Computed values

transition-state theory on HSE06-D3(BJ)//r2SCAN+rVV10 predicts that the reaction MoCl5 → MoCl4* + Cl* at a full inhibitor layer of 1,2,4-triazole (bound by triazole + OH* → C2H2N3* + H2O; 2.7 per nm²) on amorphous Al2O3 with 7.2 OH per nm² (1.11 nm² cell, gas at 10 Pa) (remark: not checked against measurements; from a constrained structure, not a true saddle; one patch of a glass that a learned potential made; the product can fall back, so it assumes a further step that takes 1 s; the slab has a lower form; the top may be a constrained point on the way into the layer; with estimated vibrations) has a log10 of the net rate per site in s⁻¹ at 250 °C, for this reaction in the absence of competing ones of -1.1, a log10 of the net rate per site in s⁻¹ at 400 °C, for this reaction in the absence of competing ones of -1.5 and a log10 of the net rate per site in s⁻¹ at 550 °C, for this reaction in the absence of competing ones of -3.7.